Simulation summary

Zn7CoTe8 in Pmm2 was studied in r2SCAN+rVV10, where its Λ at κ_cum/κL = 0.5 (r2SCAN phonon BTE, 300 K) equals 572.5 nm, its r2SCAN BTE 4ph share of heat-carrying phonon scattering at T = 300 K equals 19.5 % and its κ_lat of a polycrystal with 50 nm grains normalised to the single-crystal value (vdW-corrected r2SCAN, T = 300 K) equals 23 %.

ordered Bi2Se1.5S1.5 in Pmc21 was studied in r2SCAN+rVV10, where its Λ at κ_cum/κL = 0.5 (r2SCAN phonon BTE, 300 K) equals 15.8 nm, its isotopically pure average lattice thermal conductivity at 300 K (r2SCAN, BTE) equals 0.99 W/m-K, its r2SCAN BTE 4ph share of heat-carrying phonon scattering at T = 300 K equals 9.3 % and its largest eigenvalue of κ_lat (r2SCAN, phonon BTE, T = 300 K) equals 1.66 W/m-K.

Sn3In14Mg3Y4N24 in Cm was studied in r²SCAN, where its Λ at κ_cum/κL = 0.5 (r2SCAN phonon BTE, 300 K) equals 164.4 nm, its isotopically pure average lattice thermal conductivity at 300 K (r2SCAN, BTE) equals 18.36 W/m-K and its r2SCAN BTE 4ph share of heat-carrying phonon scattering at T = 300 K equals 5.0 %.

Within r²SCAN, W6VO12 in R-3 is found to have a Λ at κ_cum/κL = 0.5 (r2SCAN phonon BTE, 300 K) of 198.6 nm, a r2SCAN BTE 4ph share of heat-carrying phonon scattering at T = 300 K of 2.2 % and a fraction of bulk lattice thermal conductivity retained at a grain size of 50 nm at 300 K (r2SCAN) of 26 %.

Within r²SCAN, α-MoSi2 in I4/mmm is found to have a Λ at κ_cum/κL = 0.5 (r2SCAN phonon BTE, 300 K) of 44.4 nm, a r2SCAN BTE 4ph share of heat-carrying phonon scattering at T = 300 K of 7.0 % and a relative increase in r²SCAN κ_lat at T = 300 K on removing phonon-isotope scattering of 35.9 %.

Within r²SCAN, Sc2IrO6 in P42/mnm is found to have a Λ at κ_cum/κL = 0.5 (r2SCAN phonon BTE, 300 K) of 66.0 nm, a r2SCAN BTE 4ph share of heat-carrying phonon scattering at T = 300 K of 4.1 % and a ratio of lattice thermal conductivity to coefficient of linear thermal expansion at 300 K (r2SCAN) of 3.16 MW/m.

Within r²SCAN, MnSiN2 in P41212 is found to have a Λ at κ_cum/κL = 0.5 (r2SCAN phonon BTE, 300 K) of 258.8 nm and a r2SCAN BTE 4ph share of heat-carrying phonon scattering at T = 300 K of 5.5 %.

Within r2SCAN+rVV10, Bi2SeS2 in Pnma is found to have a Λ at κ_cum/κL = 0.5 (r2SCAN phonon BTE, 300 K) of 15.9 nm, an isotopically pure average lattice thermal conductivity at 300 K (r2SCAN, BTE) of 1.24 W/m-K, a r2SCAN BTE 4ph share of heat-carrying phonon scattering at T = 300 K of 10.6 % and a largest eigenvalue of κ_lat (r2SCAN, phonon BTE, T = 300 K) of 2.17 W/m-K.

Within r²SCAN, Mn2Pb7Si6O21 in R32 is found to have a Λ at κ_cum/κL = 0.5 (r2SCAN phonon BTE, 300 K) of 5.9 nm and a r2SCAN BTE 4ph share of heat-carrying phonon scattering at T = 300 K of 20.0 %.

Lu3GdO6 in Ibca was studied in r²SCAN, where its Λ at κ_cum/κL = 0.5 (r2SCAN phonon BTE, 300 K) equals 134.1 nm and its r2SCAN BTE 4ph share of heat-carrying phonon scattering at T = 300 K equals 2.6 %.

Within r2SCAN+rVV10, patronite VS4 in C2/c is found to have a Λ at κ_cum/κL = 0.5 (r2SCAN phonon BTE, 300 K) of 38.1 nm and a r2SCAN BTE 4ph share of heat-carrying phonon scattering at T = 300 K of 10.0 %.

Within r²SCAN, Mo3W2Mg3N10 in P63/mmc is found to have a Λ at κ_cum/κL = 0.5 (r2SCAN phonon BTE, 300 K) of 107.2 nm, an isotopically pure average lattice thermal conductivity at 300 K (r2SCAN, BTE) of 85.39 W/m-K, a r2SCAN BTE 4ph share of heat-carrying phonon scattering at T = 300 K of 2.0 % and a relative increase in r²SCAN κ_lat at T = 300 K on removing phonon-isotope scattering of 23.7 %.

PtPbSe3 in P21/m was studied in r2SCAN+rVV10, where its Λ at κ_cum/κL = 0.5 (r2SCAN phonon BTE, 300 K) equals 24.1 nm and its r2SCAN BTE 4ph share of heat-carrying phonon scattering at T = 300 K equals 8.2 %.